Computed values

Crystal; Space group; System; Functional; Remark; E_form [eV atom⁻¹]; experimental value
monoclinic Sc5YN6; #12; -; r²SCAN+rVV10; doubtful: it includes the strain energy of another functional's geometry; -2.2; -
tetragonal AuGa2; #123; -; r2SCAN; doubtful: it includes the strain energy of another functional's geometry; -0.1; -
tetragonal Co4BC; #97; FM state; PBEsol; -; 0.0; -
tetragonal Hf2TiC3; #139; -; PBEsol; -; -0.9; -
trigonal HfZrTiS6; #156; -; r2SCAN; -; -1.3; -
orthorhombic CaBr2; -; -; PW91; -; -2.3; formation enthalpy = -682.8 kJ/mol
OsFe2Si2P10; P-1; -; PBE; -; -0.3; -
rhombohedral Ba2CuO2Br; #166; -; MACE-MPA-0 (machine-learned potential); -; -2.2; -
PbGeO2; Cm; -; MACE-MPA-0 (machine-learned potential); doubtful: it includes the strain energy of another functional's geometry; -1.1; -
trigonal TaNbS3Se; #156; -; r²SCAN+D3(BJ); -; -1.2; -
hexagonal BaPbH4; #187; -; PET-OMat-S (machine-learned potential); -; 0.0; -
GeSiSb2; R3m; -; PET-OMAD-S (machine-learned potential); doubtful: it includes the strain energy of another functional's geometry; 0.3; -
trigonal AgAuCuIn; #156; -; PBEsol; -; 0.1; -
anatase HfO2; -; -; MACE-MPA-0+D3(BJ) (machine-learned potential); -; -3.8; HfO2 (phase not stated): formation enthalpy = -1094 kJ/mol, or -3.78 eV/atom
orthorhombic BaSr2Ti3O9; #65; -; SevenNet-0 (machine-learned potential); -; -3.2; -
orthorhombic Ga4N3P; #44; -; PBE+D3(BJ); -; -0.1; -